* BaSrCaWO6 [Cm, #8]: r²SCAN average atomic basin volume of barium from Bader analysis 22.4 Å3, average atomic basin volume of strontium from Bader analysis 17.3 Å3, average atomic basin volume of calcium from Bader analysis 11.0 Å3, average atomic basin volume of tungsten from Bader analysis 8.5 Å3, average atomic basin volume of oxygen from Bader analysis 14.1 Å3
* Eu2AmTaO6 [P21/c, #14]: r²SCAN average atomic basin volume of europium from Bader analysis 17.4 Å3, average atomic basin volume of americium from Bader analysis 18.1 Å3, average atomic basin volume of tantalum from Bader analysis 9.1 Å3, average atomic basin volume of oxygen from Bader analysis 13.8 Å3
* Sr2YbTaO6 [P21/c, #14]: r²SCAN average atomic basin volume of strontium from Bader analysis 16.4 Å3, average atomic basin volume of ytterbium from Bader analysis 11.8 Å3, average atomic basin volume of tantalum from Bader analysis 8.9 Å3, average atomic basin volume of oxygen from Bader analysis 14.1 Å3
* Sr3GaSn3 [C2/m]: r²SCAN average atomic basin volume of strontium from Bader analysis 22.1 Å3, average atomic basin volume of gallium from Bader analysis 26.6 Å3, average atomic basin volume of tin from Bader analysis 42.9 Å3
* Li2Mn2CrO6 [P21, #4]: r²SCAN+U average atomic basin volume of lithium from Bader analysis 3.2 Å3, average atomic basin volume of manganese from Bader analysis 7.2 Å3, average atomic basin volume of chromium from Bader analysis 7.8 Å3, average atomic basin volume of oxygen from Bader analysis 13.5 Å3
* SrRuRh2Ga4 [R-3m, #166]: r²SCAN average atomic basin volume of strontium from Bader analysis 20.1 Å3, average atomic basin volume of ruthenium from Bader analysis 16.1 Å3, average atomic basin volume of rhodium from Bader analysis 21.4 Å3, average atomic basin volume of gallium from Bader analysis 15.7 Å3
* monazite-type calcium selenate [P21/c, #14]: r²SCAN average atomic basin volume of calcium from Bader analysis 12.0 Å3, average atomic basin volume of selenium from Bader analysis 7.9 Å3, average atomic basin volume of oxygen from Bader analysis 14.7 Å3
* Ni9CuSn2 [P4/mmm, #123]: r²SCAN average atomic basin volume of nickel from Bader analysis 11.5 Å3, average atomic basin volume of copper from Bader analysis 10.7 Å3, average atomic basin volume of tin from Bader analysis 14.7 Å3